DFT results

When niobium on the molybdenum site in TaMoSe3Te (P3m1, #156) (1 in 4) is calculated with optB88-vdW (remark: doubtful: it includes the strain energy of another functional's geometry), the substitutional energy is -0.56 eV.